DFT results

Crystal; Case; Functional; Remark; Transition level above valence band of GaN (0/-1) [eV]
near-interface H_i at the GaN(1-100)/Si3N4 interface; 0.0 Å into the GaN from interface 2, bonded to 1 N at charge +1, bonded to 1 Si at charge -1; r2SCAN; "one site in one model; a metastable level in HSE06; the defect moves or rebonds away from this site; the H stays a proton, with its electrons on the stack's own atoms; its depth differs with its charge; the same calculation in HSE06 missed its lab check"; 2.21